transition-state theory on r²SCAN+rVV10 gives a lone Ru adatom on the Al-alloyed Cu(111) surface, with Al in 25% of top-layer sites (remark: not checked against measurements; functionals disagree on its spin; the added element's arrangement is assumed) a site-to-site jump frequency per path along the easiest direction at 25 °C of 2.9e+10 s⁻¹ and a site-to-site jump frequency per path along the easiest direction at 100 °C of 6.9e+10 s⁻¹.
transition-state theory on r²SCAN+rVV10 predicts that an isolated Co adatom on a pseudomorphic Rh monolayer on Ru(0001) (remark: not checked against measurements; the added element's arrangement is assumed) has a site-to-site jump frequency per path along the easiest direction at 25 °C of 1.6e+10 s⁻¹ and a site-to-site jump frequency per path along the easiest direction at 100 °C of 4.2e+10 s⁻¹.
transition-state theory on PBEsol with r²SCAN+rVV10's prefactor gives an isolated Ru adatom on a pseudomorphic Pt monolayer on W(110) (remark: not checked against measurements; the added element's arrangement is assumed) a site-to-site jump frequency per path along the easiest direction at 25 °C of 32 s⁻¹, a site-to-site jump frequency per path along the easiest direction at 100 °C of 4900 s⁻¹, a site-to-site jump frequency per path along the easiest direction at 250 °C of 1.5e+06 s⁻¹ and a site-to-site jump frequency per path along the easiest direction at 400 °C of 3.7e+07 s⁻¹.